| crystal | symmetry | case | functional | ΔE between dopant acceptor level EA and nearest band edge [eV] |
|---|---|---|---|---|
| orthorhombic Zn2SnSiN4 | Pmn2_1, No. 31 | lithium-for-zinc substitution (Li_Zn) | derived from HSE06, and from the study of a defect (r2SCAN, against HSE06's band edges, with one trapped carrier's self-interaction removed) | 0.50 |
| tetragonal CdZnGe2P4 | I-4, No. 82 | gallium-for-germanium substitution (Ga_Ge) | derived from HSE06 and from a hydrogen-like model (on r2SCAN's band mass) | 0.03 |